Calculated properties

With optB88-vdW//r2SCAN+rVV10, we obtain for tetrakis(dimethylamido)hafnium adsorbed on a full inhibitor layer of 1-hexyne (bound by BuCCH → C6H9* + ½ H2; 6.3 per nm²), less one molecule per cell, on clean ruthenium (0001) surface (A = 1.57 nm² per cell) (remark: not checked against measurements) a non-dissociative adsorption energy (negative if bound) of -0.79 eV.
Calculations on a shorted capacitor of polar (Pca21) HfO2 (001) between Ir(111) electrodes (8 cation planes thick, fcc Ir strained to fit the film, abrupt single-domain model, polarization counted from cubic fluorite, planes counted from the interface that the polarization points away from) with r2SCAN+rVV10 (remark: not checked against measurements; the electrode is strained by up to 6.4%) yield an average cation charge from Bader analysis in cation layer 7 of 2.66 e and an average cation charge from Bader analysis in cation layer 8 of 2.44 e.
With ωB97M-V without VV10//ωB97X-D3(BJ), we obtain for gaseous Rh(SiH3)(CO)2 (name: dicarbonyl(silyl)rhodium) (remark: not checked against measurements) an orientationally averaged static electronic polarizability of 14.4 Å3.
Calculations on the reaction HiPr-amd* → iPr-amd* + H* on Co(0001) (HiPr-amd: N,N'-diisopropylacetamidine, iPr-amd: N,N'-diisopropylacetamidinate) with RPBE//rev-vdW-DF2 (remark: not checked against measurements) yield a ΔEr (each adsorbed species calculated separately) of -0.56 eV.
With r2SCAN+rVV10, we obtain for the reaction Ga(NMe2)2* + F* + Ga(NMe2)3(g) → Ga(NMe2)3* + GaF(NMe2)2(g) at a top Ga atom (originally bonded to 3 F and 2 O) on fluorinated β-Ga2O3(010) with 11.6 F/nm² (surface area of 1.37 nm² per cell) (remark: not checked against measurements; a state may be metastable; the surface is metastable, as it has a lower form) a ΔE of ligand uptake of 0.24 eV.
Calculations on a Ta substitutional on Hf neighboring a Si substitutional on Hf in m-HfO2 (charge +1, C1 symmetry, atom: the defect's Si, with 4 O as neighbours) with r2SCAN yield a largest wavenumber from the one-atom partial Hessian (rest of the lattice frozen) of 630 cm-1, a middle principal Einstein frequency of the atom with the rest of the lattice held fixed of 601 cm-1 and an Einstein-oscillator wavenumber ν̃_E for one atom vibrating along its axis of smallest force constant in an otherwise rigid lattice of 504 cm-1.
Calculations on a freestanding 0.78-nm-thick (001)-oriented thin film of WSi2 (space group No. 139) (atomic layers: 6, termination: Si on W (both surfaces), as-cut outer layer spacing: 1.29 Å) with r2SCAN yield a density of states at the Fermi level of 0.468 states/(eV atom).
Calculations on NiSi (space group No. 59) (in the setting with a < b) with RPBE + Boltzmann transport (remark: the same calculation in r2SCAN missed its lab check) yield an electrical resistivity due to phonon scattering at 295 K, current along a of 12.8 uOhm cm, a ρb(295 K), phonon-limited of 12.3 uOhm cm, an electrical resistivity due to phonon scattering at 295 K, current along c of 7.67 uOhm cm and an orientationally averaged phonon-limited resistivity at 295 K of 10.3 uOhm cm.
Calculations on the gas-phase dissociative electron attachment e⁻ + RhO3 → RhO2 + O⁻ with B2GP-PLYP-D3(BJ)//ωB97X-D3(BJ) (remark: not checked against measurements; the double hybrid and the other functionals disagree) yield a thermodynamic energy threshold E_thr at 0 K of 0.33 eV.
With rev-vdW-DF2, we obtain for the Si-terminated PtSi(011) surface with one Si atom at 3.1 Å depth replaced by Ru (axis convention b < a < c) a height of Ru relative to the top atomic plane of the clean surface of -2.60 Å, a distance of Ru from the ideal lattice position of 0.51 Å, a nearest-neighbor Ru–Si distance of 2.43 Å, a nearest-neighbor Ru–Pt distance of 2.73 Å, a Bader effective charge of Ru of -0.21 e and a largest shift in a host atom's position of 0.86 Å.
Calculations on CH2CHC_ad → CHCHC_ad + H_ad on δ-Ni2Si (100) (Ni-terminated, axes b < a < c) with harmonic transition-state theory on optB88-vdW//rev-vdW-DF2 (remark: the same calculation in rev-vdW-DF2 missed its lab check on barriers) yield a log10 k_fwd (s⁻¹) at 200 °C of 3.7, a log10 k_fwd (s⁻¹) at 300 °C of 5.3, a log10 k_fwd (s⁻¹) at 400 °C of 6.4 and a log₁₀(k_−1/s⁻¹), reverse step, per site with θ = 1 for each reacting adsorbate, T = 300 °C of 5.9.
Calculations on vanadium on a lattice site in diamond cubic Si (space group No. 227) (within the relaxation time approximation at 300 K, 1 × 10^20 defects per cm^3, each with charge -1 and 2 unpaired electrons, no scattering by free carriers) with HSE06 (partly with r2SCAN force constants) + T-matrix and Boltzmann transport (remark: the same calculation in r2SCAN missed its lab check on dopants that give free carriers; leaves out scattering by the defect's spin or reorientation; from a small supercell, whose images affect the defect strongly) yield a phonon frequency at 50% thermal conductivity accumulation of 1.5 THz and a phonon MFP Λ at κ_cum/κL = 50% of 1600 nm.